Computed values

r²SCAN run on orthorhombic Sc2Ag4Zn5 (Fmmm, #69) finished: average net Bader charge per Sc atom = 1.58 e, average net Bader charge per Ag atom = -0.66 e, average net Bader charge per Zn atom = -0.10 e
r²SCAN run on monoclinic Ba2MgPt2In3 (Cm, #8) finished: average net Bader charge per Ba atom = 1.21 e, average net Bader charge per Mg atom = 1.34 e, average net Bader charge per Pt atom = -1.77 e, average net Bader charge per In atom = -0.07 e
r2SCAN+rVV10 run on monoclinic SbH3C2O4F6 (Cc, #9) finished: average net Bader charge per Sb atom = 3.41 e, average net Bader charge per H atom = 0.69 e, average net Bader charge per C atom = 1.77 e, average net Bader charge per O atom = -1.18 e, average net Bader charge per F atom = -0.72 e
r²SCAN run on orthorhombic Mg3Ni6Si5 (Pmmn, #59) finished: average net Bader charge per Mg atom = 1.64 e, average net Bader charge per Ni atom = -0.66 e, average net Bader charge per Si atom = -0.20 e